Computed values

| formula | space group | case | functional | theoretical bandgap energy [eV] |
|---|---|---|---|---|
| LaCoGe2 | Cmcm | (001) surface, 12.6 Å film | SOGGA | 0.0 |